m-HfO2, iron dopant on a hafnium site, μ_tot(q = 0) = 4 μB, μ_tot(q = -1) = 5 μB by r2SCAN (remark: the spin is unsure) => mass-weighted displacement ΔQ between the charge states (0/-1) 2.56 amu^½ Å, largest displacement of an atom between the charge states (0/-1) 0.20 Å